First-principles data

Task: estimate the r²SCAN+rVV10 result for a Ca3Mg2Cu2Sb4(10-10) slab (space group No. 164) (terminated by a half-occupied layer of Ca, with MgCuSb2 beneath).
Answer: surface energy 1.01 J/m2

Q: What does r2SCAN give for the (111) surface of orthorhombic Mn2B (space group Fddd) (ending in Mn over 2 Mn)?
A: The surface energy is 2.70 J/m2.

Task: estimate the r²SCAN+rVV10 result for a BaSeF(110) slab (space group No. 12) (Ba-terminated, with F beneath).
Answer: surface energy 0.56 J/m2

Task: estimate the r2SCAN result for a CaP4O11(001) slab (space group No. 14) (terminated by a half-occupied layer of O, with a half-occupied layer of O and 2 O beneath).
Answer: surface energy 0.66 J/m2

Q: What does r2SCAN give for a VB3(111) slab (space group No. 12) (B-terminated, with B and V beneath)?
A: The surface energy is 2.59 J/m2.

Q: What does r2SCAN give for a Cu3AsS4(100) slab (space group No. 215) (terminated by a half-occupied layer of Cu, with 2 S beneath)?
A: The surface energy is 0.47 J/m2.

Task: estimate the r²SCAN+U result for a C2/c FeSiO3 clinopyroxene(110) slab (O-terminated, with Fe beneath).
Answer: surface energy 0.81 J/m2

Q: What does r²SCAN+rVV10 give for an ordered Ca3Sb1.5P0.5(10-1) slab (space group No. 14) (Ca-terminated, with Ca and Ca beneath)?
A: The surface energy is 0.70 J/m2.

Task: estimate the r2SCAN result for an YCuP2(100) slab (space group No. 129) (YCuP2-terminated, with YCuP2 beneath).
Answer: surface energy 1.42 J/m2

Q: What does r²SCAN+rVV10 give for the (001) surface of Ge4Te3S (space group P2/c) (ending in Ge over Ge and Te3S)?
A: The surface energy is 0.37 J/m2.

Q: What does r2SCAN give for a CaMg2(SO4)3(11-20) slab (space group No. 176) (terminated by 2 O, with 2 O, S and 2 S beneath)?
A: The surface energy is 0.68 J/m2.

Q: What does r2SCAN give for the (101) surface of Sc4Pt5In (space group P4/mmm) (ending in half a plane of PtIn over ScPt)?
A: The surface energy is 1.68 J/m2.

Q: What does r²SCAN+rVV10 give for the (10-14) surface of InSbSe2 (space group R-3m) (ending in InSbSe2 over InSbSe2)?
A: The surface energy is 0.35 J/m2.

Q: What does r2SCAN give for a CrB-type YCo(110) slab (Y-terminated, with Co beneath)?
A: The surface energy is 1.50 J/m2.

Task: estimate the r2SCAN result for an alpha-ThSi2-type LaGe2(105) slab (Ge-terminated, with La, Ge and Ge beneath).
Answer: surface energy 0.61 J/m2

Q: What does r2SCAN give for the (101) surface of Ba3GeO5 (space group I4/mcm) (ending in half a plane of O over O and Ba)?
A: The surface energy is 0.72 J/m2.

Q: What does r2SCAN give for a tetragonal spinel LiZnNbO4(100) slab (terminated by a half-occupied layer of Li, with 2 O beneath)?
A: The surface energy is 0.79 J/m2.

Q: What does r2SCAN give for a NiAs-type CrSb(0001) slab (space group No. 194) (terminated by a half-occupied layer of Cr, with Sb beneath)?
A: The surface energy is 1.24 J/m2.

Q: What does r2SCAN give for a GaN(10-10) slab (GaN-terminated, with GaN beneath)?
A: The surface energy is 1.87 J/m2.

Q: What does r2SCAN give for a CdZn4Se4S(010) slab (space group No. 44) (Zn-terminated, with Se, Se, Zn and CdS beneath)?
A: The surface energy is 0.43 J/m2.

Task: estimate the r2SCAN result for a CuRh(SO4)2(110) slab (space group No. 12) (O-terminated, with S and 3 O beneath).
Answer: surface energy 0.57 J/m2

Q: What does r2SCAN give for a SrZr(PO4)2(011) slab (space group No. 2) (O-terminated, with 2 O beneath)?
A: The surface energy is 0.69 J/m2.

Task: estimate the r2SCAN result for a CaZn2Al2(001) slab (space group No. 139) (terminated by a half-occupied layer of Ca, with Zn beneath).
Answer: surface energy 1.37 J/m2

Q: What does r2SCAN give for a Pt2Mo-type MoNi2(011) slab (space group No. 71) (Ni-terminated, with Mo beneath)?
A: The surface energy is 3.03 J/m2.

Task: estimate the r2SCAN result for a 6H-Ba3CaRu2O9(10-10) slab (terminated by 2 Ba (out of Ba2Ru2), with 2 O, 2 O, 2 Ru (out of Ba2Ru2) and 4 O beneath).
Answer: surface energy 1.16 J/m2

Task: estimate the r2SCAN result for a LaNi2Sn2(100) slab (space group No. 129) (LaNi2Sn2-terminated, with LaNi2Sn2 beneath).
Answer: surface energy 1.13 J/m2

Task: estimate the r2SCAN result for a Sr3MnN3(10-11) slab (space group No. 176) (Sr-terminated, with SrN beneath).
Answer: surface energy 0.81 J/m2

Task: estimate the r2SCAN result for the (001) facet of K3GeO3(NH2) (space group No. 2) (K-terminated, with K and O beneath).
Answer: surface energy 0.41 J/m2

Q: What does r²SCAN+U give for a CaVO2(21-34) slab (space group No. 166) (CaVO2-terminated, with CaVO2 beneath)?
A: The surface energy is 1.53 J/m2.

Task: estimate the r2SCAN result for the (10-10) surface of Ca2PtZn6 (space group P-3m1) (ending in CaZn over 2 Zn).
Answer: surface energy 0.77 J/m2

Q: What does r2SCAN give for an ordered Ga0.75Al0.25P(001) slab (space group No. 121) (terminated by a half-occupied layer of Ga, with 2 P beneath)?
A: The surface energy is 1.24 J/m2.

Q: What does r²SCAN+rVV10 give for a Eu2PI(10-11) slab (space group No. 166) (terminated by a half-occupied layer of I, with Eu beneath)?
A: The surface energy is 0.79 J/m2.